{"formula": "HCOOH* + Br* -> HCOO* + HBr* on W (110)", "xc": "harmonic transition-state theory on optB88-vdW//rev-vdW-DF2", "remark": "the same calculation in rev-vdW-DF2 missed its lab check on barriers", "log10 of the site-normalized forward rate constant in s⁻¹ at unit coverages, 200 °C": -0.4, "log10 of the site-normalized forward rate constant in s⁻¹ at unit coverages, 300 °C": 2.1, "log10 of the site-normalized forward rate constant in s⁻¹ at unit coverages, 400 °C": 3.9, "log10 of the reverse rate constant in s⁻¹ at 300 °C, per site at unit coverages": 12.0}
{"formula": "gaseous ScMe2", "case": "name: dimethylscandium", "xc": "G0W0@ωB97X-D3(BJ)//ωB97X-D3(BJ)", "remark": "not checked against measurements", "IE of occupied level 7, numbered from the top with degenerate levels merged [eV]": 38.6}